At the r²SCAN+rVV10 level, regular Al-O bond near the a-Al$_{2}$O$_{3}$/a-InGaZn$_{4}$O$_{7}$ interface (1.3 Å into the amorphous Al2O3 from interface 2, total charge 0, reaction: among the atoms of Al-O + HF, a step that breaks Ga-O, In-O, Zn-F, Zn-O, O-Al, O-H, Al-O and Al-O and forms In-O, Zn-O, O-Al, O-H, O-Al, Al-O, Al-F and Al-F) (remark: one path at one site in one model; not checked against measurements) shows an energy of the reaction-path starting point relative to the neutral site and HF at infinite separation of -0.37 eV and a formation energy of the final state from the neutral site and gas-phase HF of 0.03 eV.

At the HSE06 level, an O vacancy near the interface of HfO$_{2}$/SiO$_{2}$ on Si(001) (1.1 Å into the amorphous SiO2 from interface 1, the upper (001) face of Si against SiO2, total charge 0, reaction: Si-Si + HF → Si-F + H-Si) (remark: one path at one site in one model; may include a change elsewhere in the stack; not checked against measurements) shows an energy of the reaction-path starting point relative to the neutral site and HF at infinite separation of -0.16 eV, a transition-state energy relative to the isolated neutral site and gas-phase HF of 0.75 eV and a formation energy of the final state from the neutral site and gas-phase HF of -2.78 eV.

At the RPBE level, regular Si-Si bond near the Si$_{4}$O$_{5}$N$_{2}$/Si(001) interface (1.0 Å into the Si from interface 1, total charge 0, reaction: Si-Si + HF → Si-F + H-Si) (remark: one path at one site in one model; not checked against measurements) shows an energy of the reaction-path starting point relative to the neutral site and HF at infinite separation of 0.19 eV, a transition-state energy relative to the isolated neutral site and gas-phase HF of 1.57 eV and a formation energy of the final state from the neutral site and gas-phase HF of -0.07 eV.

At the r²SCAN level, a regular Si-O bond near the interface of HfO2/SiO2 on Si0.75Ge0.25(001) strained to Si (0.5 Å into the amorphous SiO2 from interface 1, the upper (001) face of Si0.75Ge0.25 against SiO2, total charge 0, reaction: Si-O + HF → Si-F + H-O) (remark: one path at one site in one model; not checked against measurements) shows an energy of the reaction-path starting point relative to the neutral site and HF at infinite separation of -0.22 eV, a transition-state energy relative to the isolated neutral site and gas-phase HF of 0.75 eV and a formation energy of the final state from the neutral site and gas-phase HF of -0.04 eV.

According to HISS, a regular Si-O bond near the interface of nitrided SiO2 on 4H-SiC(11-20) (0.7 Å into the amorphous SiO2 from interface 1, total charge 0, reaction: Si-O + HF → Si-F + H-O) (remark: one path at one site in one model; an end point may not be fully relaxed; not checked against measurements) has an energy of the reaction-path starting point relative to the neutral site and HF at infinite separation of 0.13 eV and a transition-state energy relative to the isolated neutral site and gas-phase HF of 1.31 eV.

At the HSE06 level, an intact In–O bond close to the interface between amorphous SiO$_{2}$ and the amorphous InGaZnO$_{4}$ beneath it (model 2) (0.4 Å into the amorphous SiO2 from interface 1, total charge 0, reaction: In-O + HF → In-F + H-O) (remark: one path at one site in one model; the bonds that change differ from those named; not checked against measurements) shows an energy of the reaction-path starting point relative to the neutral site and HF at infinite separation of 0.03 eV, a transition-state energy relative to the isolated neutral site and gas-phase HF of 1.42 eV and a formation energy of the final state from the neutral site and gas-phase HF of 1.36 eV.

According to r²SCAN, O-vacancy defect near the interface between GeO$_{2}$ and Ge(001) (0.6 Å into the amorphous GeO2 from interface 1, total charge 0, reaction: Ge-Ge + HF → Ge-F + H-Ge) (remark: one path at one site in one model; the bonds that change differ from those named; may include a change elsewhere in the stack; not checked against measurements) has an energy of the reaction-path starting point relative to the neutral site and HF at infinite separation of -0.43 eV and a transition-state energy relative to the isolated neutral site and gas-phase HF of 0.51 eV.

At the HISS level, regular Zn-O bond near the a-HfO$_{2}$/a-InGaZn$_{4}$O$_{7}$ interface (0.2 Å into the amorphous HfO2 from interface 1, total charge 0, reaction: among the atoms of Zn-O + HF, a step that breaks Zn-O, Zn-O, Hf-O, Hf-F, Hf-O, Hf-O, Hf-F, Hf-O and O-H and forms Ga-O, Hf-O, Hf-O, Hf-O, Hf-F, Hf-F and O-H) (remark: one path at one site in one model; not checked against measurements) shows an energy of the reaction-path starting point relative to the neutral site and HF at infinite separation of -1.09 eV and a formation energy of the final state from the neutral site and gas-phase HF of -0.83 eV.

At the HISS level, a regular Si-N bond near the interface of nitrided SiO2 on Si(001) (1.5 Å into the amorphous SiO2 from interface 1, total charge 0, reaction: Si-N + HF → Si-F + H-N) (remark: one path at one site in one model; may include a change elsewhere in the stack; not checked against measurements) shows an energy of the reaction-path starting point relative to the neutral site and HF at infinite separation of 0.39 eV and a formation energy of the final state from the neutral site and gas-phase HF of -0.40 eV.